Computed values

hexagonal intermetallic CaPt2Cu3 (P6/mmm) / r2SCAN meta-GGA / Im ε_inter at ħω = 3 eV 9.4 / Im ε_inter at ħω = 5 eV 5.2
hexagonal cerium nickel phosphide CeNiP (P63/mmc) / r2SCAN meta-GGA / Im ε_inter at ħω = 3 eV 9.3 / Im ε_inter at ħω = 5 eV 8.8
tetragonal intermetallic ZrRuGa5 (P4/mmm) / r2SCAN meta-GGA / Im ε_inter at ħω = 0.5 eV 59 / Im ε_inter at ħω = 0.75 eV 30 / Im ε_inter at ħω = 1 eV 19 / Im ε_inter at ħω = 1.25 eV 18 / Im ε_inter at ħω = 1.5 eV 16 / Im ε_inter at ħω = 2 eV 17
Sc4PdAl3 (P4/mmm) / r2SCAN meta-GGA / Im ε_inter at ħω = 3 eV 12 / Im ε_inter at ħω = 5 eV 8.5
monoclinic lanthanum rhodium germanide La5Rh2Ge5 (C2/m) / r2SCAN meta-GGA / Im ε_inter at ħω = 0.5 eV 58 / Im ε_inter at ħω = 0.75 eV 42 / Im ε_inter at ħω = 1 eV 38 / Im ε_inter at ħω = 1.25 eV 26 / Im ε_inter at ħω = 1.5 eV 19 / Im ε_inter at ħω = 2 eV 15
hexagonal yttrium palladium phosphide YPdP (P63/mmc) / r2SCAN meta-GGA / Im ε_inter at ħω = 0.5 eV 8.8 / Im ε_inter at ħω = 0.75 eV 2.6 / Im ε_inter at ħω = 1 eV 5.3 / Im ε_inter at ħω = 1.25 eV 11 / Im ε_inter at ħω = 1.5 eV 18 / Im ε_inter at ħω = 2 eV 19
tetragonal intermetallic Ti4NbCo5 (P4/mmm) / r2SCAN meta-GGA / Im ε_inter at ħω = 0.5 eV 44 / Im ε_inter at ħω = 0.75 eV 29 / Im ε_inter at ħω = 1 eV 17 / Im ε_inter at ħω = 1.25 eV 14 / Im ε_inter at ħω = 1.5 eV 17 / Im ε_inter at ħω = 2 eV 20
SrCuSb (I41md) / r2SCAN+rVV10 / Im ε_inter at ħω = 3 eV 9.3 / Im ε_inter at ħω = 5 eV 7.8